trigonal Te (-1.6% uniaxial deformation along [11-20]) was studied in r²SCAN (remark: doubtful: the gap is so narrow that the bands may be crossed or inverted), where its calculated lowest direct band-gap energy E_dir equals 0.090 eV. Measurements on unstrained Te (P3121) find a band gap of 0.34 eV (300 K).